First-principles data

We ran HSE06 on r2SCAN geometries on an O atom (bonded to 1 In and 2 Ga; 2.65 Å from the defect) at an O vacancy (charge 0; the missing O was bonded to 2 In, 1 Ga and 1 Zn; nearest metals In at 1.8 Å, Zn at 1.9 Å, Ga at 2.2 Å, In at 2.7 Å and Zn at 3.2 Å) in amorphous InGaZnO4 (remark: such values missed their lab check; a learned potential made the glass) and found that its electric quadrupole coupling constant C_Q of the O-17 nucleus is 6.10 MHz. We ran scalar-relativistic r2SCAN on a pair of neutral Rb atoms in vacuum (lowest electronic state found, classical scattering by the repulsive part of the potential, by centre-of-mass energy) (remark: not checked against measurements) and found that its elastic momentum-transfer cross section Qm at 100 eV is 5.38 Å², its elastic momentum-transfer cross section Qm at 300 eV is 3.09 Å², its elastic momentum-transfer cross section Qm at 1000 eV is 1.55 Å² and its elastic momentum-transfer cross section Qm at 3000 eV is 0.813 Å². When the gas-phase ligand exchange MoOF4 + Si2H6 → MoH(O)F3 + SiH3SiH2F is calculated with ωB97M-V//ωB97X-D3(BJ) (ωB97X-V for some structures) (remark: not checked against measurements), the activation enthalpy ΔH‡ at 298 K for the singlet pathway from isolated reactants is 76.7 kJ/mol. We ran ωB97M-V/SMD//B3LYP-D4 on the transition state of the first step of aqueous silicon–nitrogen bond cleavage by OH⁻ in the silicon nitride model compound Si(OH)3–NHSi(OH)3 (3 further explicit waters, etchant at 1 mol/L, associative path; at this point: Si-O forms and H transfer) and found that its Wiberg bond index (WBI) for the Si-N bond to the departing group is 0.79, its charge of the central Si in Knizia's intrinsic atomic orbital scheme is 1.84 e, its intrinsic atomic orbital (IAO) charge of the departing nitrogen is -1.22 e and its Wiberg bond index (WBI) for the incipient Si–O bond is 0.23. We ran r2SCAN ΔSCF on r2SCAN+rVV10 geometries on a Si atom (in C3H9Si; bonded to 3 C, and to O of the surface) of reacted SiMe3Cl (split into C3H9Si (on O) and Cl (on Mg)) on bare, unpassivated (100) MgO (coverage 0.71 per nm²) (remark: its lab check passed, but had no case like this; other products may be lower) and found that its binding energy Eb of the silicon 2p3/2 level with respect to the vacuum level of the surface without adsorbates (calibrated to one measured line) is 105.55 eV. When the reaction Br* + H* → HBr(g) (recombinative desorption) at two bonded surface atoms (Ge-Br and Ge-H) on H-covered Si(110) surface, apart from the reacting sites (1.25 nm² cell) is calculated with HSE06-D3(BJ)//r2SCAN+rVV10 with a ωB97M-V cluster correction (remark: r2SCAN+rVV10 missed its lab check on barriers), the activation energy is 2.18 eV, the reverse activation energy from the adsorbed products is 0.13 eV and the overall energy barrier including desorption (largest rise from any state to a later one) is 2.44 eV. When an O atom (bonded to 2 In, 1 Ga and 1 Zn; 3.90 Å from the defect) at interstitial H (charge -1; as H on metal; nearest metals In at 1.8 Å, In at 2.5 Å, In at 2.9 Å, Zn at 3.3 Å and Zn at 3.5 Å) in amorphous 4:1:1 indium-gallium-zinc oxide is calculated with r2SCAN (remark: not checked against measurements; a learned potential made the glass; usually not the lowest form at this charge; includes a lasting rearrangement of the glass; without the cell's charged background, about 0.2 eV higher per unit of positive charge; with the core hole its sign may differ), the initial-state contribution to the O 1s binding energy shift from the average over O atoms in the defect-free film is 0.18 eV and the initial-state O 1s core-level binding energy shift relative to the same atom in the defect-free structure is -0.09 eV. We ran HSE06 on GaN (wurtzite), Mg content 25% and Mo content 8.33% of cation sites (stress-free, one quasi-random Ga32Mg12Mo4N48 cell) (remark: not checked against measurements) and found that its open-circuit LA velocity along c, vL^D is 7.38 km/s.